Relaxed structures from a DFT study of the aqueous equilibrium [V(H2O)6]³⁺ + C6H5O7³⁻ ⇌ [V(C6H5O7)(H2O)3] + 3 H2O; ligand, in any protonation state: citrate

They can include metastable forms and fragments. Learned potentials proposed many of the starting structures.

A dissolved species (6 C, 11 H, 10 O and 1 V atoms, triplet), relaxed in B3LYP-D4 in a continuum of water:
28
pbc="F F F"
V 0.816 -0.628 -1.064
O -0.64 -0.411 0.096
C -0.343 0.549 1.104
C 0.548 -0.085 2.188
C 1.846 -0.744 1.723
O 1.99 -1.032 0.469
O 2.709 -1.024 2.566
C -1.653 1.052 1.733
C -2.687 1.559 0.746
O -2.754 0.924 -0.42
O -3.458 2.471 0.998
C 0.444 1.703 0.413
O 1.023 1.336 -0.683
O 0.508 2.831 0.903
H -0.037 -0.877 2.686
H 0.796 0.659 2.958
H -1.453 1.839 2.469
H -2.121 0.207 2.266
O -0.4 -0.286 -2.766
O 2.421 -0.549 -2.392
O 0.574 -2.671 -1.446
H -2.016 0.239 -0.452
H -0.769 0.611 -2.833
H -1.154 -0.888 -2.887
H 3.106 0.133 -2.294
H 2.29 -0.687 -3.345
H 0.54 -3.271 -0.682
H -0.125 -2.961 -2.055

A dissolved species (6 C, 13 H, 11 O and 1 V atoms, triplet), relaxed in B3LYP-D4 in a continuum of water:
31
pbc="F F F"
V 1.286 0.012 -0.244
O -0.61 0.144 -0.516
C -1.352 0.064 0.687
C -1.293 1.403 1.442
C 0.098 1.946 1.761
O 1.121 1.472 1.136
O 0.199 2.861 2.595
C -2.815 -0.288 0.368
C -3 -1.499 -0.525
O -2.067 -1.698 -1.446
O -3.967 -2.243 -0.448
C -0.672 -1.032 1.548
O -1.258 -1.606 2.47
O 0.552 -1.243 1.208
H -1.863 1.339 2.38
H -1.789 2.165 0.818
H -3.391 -0.436 1.289
H -3.262 0.565 -0.171
O 2.906 -1.337 0.376
O 3.218 1.082 -0.371
O 1.351 -1.427 -1.843
O 1.138 1.316 -2.002
H -1.34 -1 -1.308
H 2.597 -2.239 0.555
H 3.662 -1.424 -0.227
H 3.674 1.085 -1.229
H 3.123 2.014 -0.114
H 1.315 -2.359 -1.573
H 0.662 -1.324 -2.52
H 0.195 1.508 -2.136
H 1.581 2.179 -1.963

A dissolved species (6 C, 11 H, 10 O and 1 V atoms, triplet), relaxed in B3LYP-D4 in a continuum of water:
28
pbc="F F F"
V -1.044 -0.394 0.943
O 0.69 -0.15 0.275
C 0.651 0.281 -1.082
C 0.368 -0.92 -2.004
C -0.873 -1.756 -1.695
O -1.437 -1.642 -0.536
O -1.281 -2.555 -2.548
C 1.997 0.922 -1.455
C 2.462 2.023 -0.522
O 2.187 1.861 0.768
O 3.094 2.996 -0.901
C -0.523 1.3 -1.203
O -1.417 1.154 -0.282
O -0.573 2.129 -2.112
H 1.227 -1.608 -1.935
H 0.309 -0.588 -3.051
H 1.971 1.314 -2.478
H 2.77 0.135 -1.417
O -0.69 0.886 2.58
O -3.032 -0.422 1.587
O -0.609 -2.005 2.219
H 1.626 1.031 0.872
H -0.1 1.641 2.419
H -0.405 0.494 3.422
H -3.749 -0.604 0.958
H -3.287 -0.818 2.436
H 0.021 -1.862 2.945
H -0.353 -2.843 1.799

A dissolved species (6 C, 11 H, 10 O and 1 V atoms, triplet), relaxed in B3LYP-D4 in a continuum of water:
28
pbc="F F F"
V -0.86 0.773 1.01
O 0.617 0.304 -0.028
C 0.256 -0.626 -1.043
C 0.121 -2.038 -0.433
C -0.825 -2.19 0.758
O -1.221 -1.13 1.386
O -1.16 -3.328 1.112
C 1.315 -0.597 -2.159
C 2.751 -0.744 -1.688
O 3.063 -0.168 -0.533
O 3.608 -1.314 -2.345
C -1.128 -0.184 -1.594
O -1.788 0.56 -0.769
O -1.536 -0.55 -2.697
H -0.187 -2.754 -1.208
H 1.113 -2.362 -0.077
H 1.113 -1.372 -2.908
H 1.265 0.381 -2.667
O 0.106 0.942 2.858
O -2.638 1.452 1.841
O -0.402 2.84 0.762
H 2.218 0.193 -0.119
H 0.568 0.161 3.206
H 0.695 1.701 3.006
H -3.487 1.294 1.395
H -2.708 2.308 2.297
H -1.149 3.422 0.542
H 0.28 3.025 0.094

A dissolved species (6 C, 11 H, 10 O and 1 V atoms, triplet), relaxed in B3LYP-D4 in a continuum of water:
28
pbc="F F F"
V -0.857 0.769 1.011
O 0.618 0.307 -0.032
C 0.259 -0.626 -1.046
C 0.128 -2.037 -0.434
C -0.82 -2.192 0.755
O -1.209 -1.134 1.392
O -1.161 -3.331 1.102
C 1.316 -0.596 -2.163
C 2.753 -0.735 -1.695
O 3.065 -0.155 -0.542
O 3.611 -1.303 -2.352
C -1.128 -0.188 -1.594
O -1.789 0.55 -0.766
O -1.535 -0.553 -2.698
H -0.175 -2.756 -1.208
H 1.122 -2.357 -0.075
H 1.116 -1.373 -2.91
H 1.26 0.381 -2.674
O 0.105 0.943 2.862
O -2.635 1.45 1.839
O -0.38 2.829 0.753
H 2.219 0.204 -0.128
H 0.538 0.153 3.227
H 0.718 1.685 2.998
H -3.486 1.292 1.396
H -2.705 2.303 2.3
H -1.128 3.448 0.698
H 0.18 3.022 -0.017

A dissolved species with 12 outer waters (6 C, 35 H, 22 O and 1 V atoms, triplet), relaxed in B3LYP-D4 in a continuum of water:
64
pbc="F F F"
V -0.964 0.061 0.691
O 0.63 -0.208 -0.294
C 0.419 -1.059 -1.407
C 0.36 -2.529 -0.934
C -0.664 -2.853 0.145
O -1.126 -1.904 0.878
O -0.998 -4.041 0.318
C 1.523 -0.86 -2.474
C 2.919 -1.025 -1.912
O 3.563 0.054 -1.513
O 3.46 -2.124 -1.812
C -0.955 -0.671 -2.021
O -1.754 -0.107 -1.18
O -1.234 -0.903 -3.202
H 0.189 -3.197 -1.789
H 1.341 -2.796 -0.511
H 1.387 -1.61 -3.263
H 1.414 0.138 -2.914
O 0.061 0.171 2.55
O -2.809 0.184 1.663
O -0.99 2.088 0.639
H 2.982 0.889 -1.482
H 0.971 -0.21 2.455
H 0.218 1.113 2.819
H -3.113 -0.618 2.21
H -2.924 0.959 2.234
H -1.234 2.666 -0.138
H -0.452 2.588 1.3
O 2.521 -0.488 1.632
H 1.978 -0.472 0.808
H 3.187 -1.199 1.484
O -0.245 1.156 -4.891
H -0.972 1.458 -5.455
H -0.617 0.409 -4.378
O -1.743 3.494 -1.476
H -2.499 2.929 -1.791
H -2.11 4.376 -1.312
O -3.566 1.659 -2.235
H -4.38 1.662 -1.709
H -3.018 0.929 -1.859
O -1.106 -1.434 4.548
H -1.161 -0.927 5.372
H -0.686 -0.825 3.901
O -3.24 -4.225 1.888
H -2.402 -4.192 1.359
H -3.128 -4.972 2.495
O -3.478 -1.812 3.191
H -2.68 -1.752 3.768
H -3.397 -2.685 2.732
O 0.625 2.805 2.654
H 0.62 3.492 3.337
H 1.561 2.724 2.318
O 3.011 2.262 1.536
H 2.759 2.402 0.6
H 2.97 1.282 1.634
O 0.506 3.134 -3.074
H -0.317 3.322 -2.569
H 0.247 2.439 -3.724
O 1.971 2.051 -1.083
H 1.49 2.48 -1.842
H 1.327 1.401 -0.717
O 4.319 -2.467 0.876
H 4.184 -2.382 -0.092
H 5.25 -2.233 1.018
